DFT results

When Ca2Ag2Zn3 (space group C2/m) is calculated with DFT (r2SCAN), the unscreened plasma energy of free electrons is 5.29 eV, the least unscreened plasma energy over polarisations is 4.27 eV, the lowest plasmon is 10.38 eV, the plasmonic quality −ε1/ε2 at 633 nm is 1.3, the sunlight absorbed by an opaque piece is 24 % and the daylight through a 10 nm film is 35 %.

When PbZr$_{3}$O$_{8}$ (space group #121) is calculated with DFT (r2SCAN), the bulk over shear modulus is 3.82, the longitudinal sound speed is 5.79 km/s, the transverse sound speed is 2.55 km/s, the mean sound speed is 2.88 km/s, the Debye temperature is 377 K and the minimum lattice thermal conductivity is 1.2 W/(m K).

We ran DFT (r2SCAN) on Sr$_{3}$Pt$_{4}$As$_{4}$ (space group #71) and found that its electrons per atom (filled shells, Pt 5d) is 9.1, its band centre from the Fermi level (filled shells, Pt 5d) is -3.44 eV, its electrons per atom (filled shells, As 4s) is 1.7, its band centre from the Fermi level (filled shells, As 4s) is -11.42 eV, its electrons per atom (filled shells, As 4p) is 3.9 and its band centre from the Fermi level (filled shells, As 4p) is -3.74 eV.

We ran r2SCAN+rVV10 on Ca2CoIr (space group R3m) and found that its elastic constant (C11) is 123 GPa, its elastic constant (C12) is 51.9 GPa, its elastic constant (C13) is 13.9 GPa, its elastic constant (C33) is 38.4 GPa, its elastic constant (C44) is 7.6 GPa and its elastic constant (C14) is 3.0 GPa.

We ran r2SCAN+rVV10 on the 121Sb Mössbauer spectrum of Y4Sb3Te (space group Pm-3m) and found that its isomer shift against InSb (Sb) is 1.60 mm/s, its quadrupole coupling (Sb) is 0.85 mm/s, its field gradient Vzz (Sb) is -1.94 ×10²¹ V/m² and its field gradient's asymmetry (Sb) is 0.00.

When Ce$_{3}$Si$_{2}$S$_{8}$Cl (space group #15) is calculated with DFT (r2SCAN), the magnetic moment is 0.0 μB per atom.

We ran DFT (r2SCAN) on CoPt2Zn (space group I4/mmm) and found that its states at Fermi level with spin-orbit coupling is 0.40 per eV per atom and its cohesive energy with spin-orbit coupling is 4.43 eV/atom.

We ran r2SCAN+U on CaCrO(PO$_{4}$) (space group #15) and found that its shear modulus is 54.2 GPa, its Young's modulus is 143 GPa, its Poisson ratio is 0.31, its density is 3.76 g/cm³, its hydrostatic bulk modulus is 125 GPa and its universal anisotropy index is 4.0.